Simulation summary

crystal, space group, case, method, remark, net spin on the atom (in its Voronoi cell) [electrons]
4H-SiC, -, "carbon–titanium complex (Cᵢ–Ti_Si), 4H polytype, charge +1, spin 1/2, on the quasi-cubic site of Si, about Cs symmetry, nucleus: Ti with 6 C at 1.98 to 2.59 Å, part of the defect, 2.31 Å from the atom with the most spin", DD-PBE0 on HSE06 geometries, this charge is never the stable one, 0.285
theta-Al₂O₃, -, "vacancy–nitrogen complex (Vac_Al–N_O), charge -1, spin 1/2, on the Al site with 4 O at a mean 1.77 Å and the O site with 3 Al at a mean 1.79 Å, about C1 symmetry, nucleus: Al with 5 O at 1.82 to 1.97 Å and 1 N at 2.02 Å, part of the defect, 2.02 Å from the atom with the most spin", PBEsol on HSE06 geometries, this charge is never the stable one, 0.002
Si, -, "copper–germanium complex (Cuᵢ–Ge_Si), charge 0, spin 1/2, about C2v symmetry, nucleus: Cu with 9 Si at 2.42 to 2.76 Å and 1 Ge at 2.79 Å, part of the defect and with the most spin", PBEsol on HSE06 geometries, probably depends on the cell's size, 0.091
monoclinic HfO₂, -, "tin–lutetium complex (Sn_Hf–Lu_Hf), charge 0, spin 1/2, about C1 symmetry, nucleus: Hf with 7 O at 2.00 to 2.32 Å, 2.15 Å from the atom with the most spin", DD-PBE0 on HSE06 geometries, -, -0.015
monoclinic ZrO₂, P2₁/c, "chlorine–carbon complex (Cl_O–C_O), charge -2, spin 1/2, on the O site with 4 Zr at a mean 2.21 Å and the O site with 3 Zr at a mean 2.09 Å, about C1 symmetry, nucleus: C with 4 Zr at 2.13 to 2.21 Å, part of the defect, 4.83 Å from the atom with the most spin", r2SCAN on HSE06 geometries, -, 0.000
cubic Y₂O₃, -, "vacancy–nitrogen complex (Vac_Y–N_O), charge +1, spin 1/2, on the Y site with 6 O at a mean 2.28 Å, about C1 symmetry, nucleus: Y with 6 O at 2.22 to 2.43 Å, 3.62 Å from the atom with the most spin", DD-PBE0 on HSE06 geometries, -, 0.002
hafnon (HfSiO₄), -, "iron replacing hafnium, charge 0, spin 3, about C1 symmetry, nucleus: Hf with 8 O at 2.07 to 2.29 Å, 3.83 Å from the atom with the most spin", r2SCAN on HSE06 geometries, the ground state is unsure, -0.010
C, Fd3̄m, "vacancy–beryllium complex (Vac_C–Be_C), charge -2, spin 1, about C3v symmetry, nucleus: C with 4 C at 1.54 Å, 2.46 Å from the atom with the most spin, mean of 6 alike", r2SCAN on HSE06 geometries, -, 0.028